DFT results

Mo2RuNi in Cmmm; DFT-PBEsol; energy relative to the P4/mmm phase: 50.61 meV atom⁻¹; Hill-averaged Poisson ratio: 0.308; longitudinal wave speed cL in a polycrystal: 6.472 km s⁻¹; polycrystalline transverse sound velocity: 3.407 km s⁻¹; elastic Debye temperature θD: 475.2 K
B2 TiAl in Pm-3m; RPA@r2SCAN; energy relative to the P4/mmm phase: 152.0 meV atom⁻¹
TiGa in Pnma; hybrid DFT (HSE06); energy relative to the P4/mmm phase: 64.51 meV atom⁻¹
TaIr in Pnma; WC (remark: doubtful: it includes the strain energy of another functional's geometry); energy relative to the P4/mmm phase: 37.07 meV atom⁻¹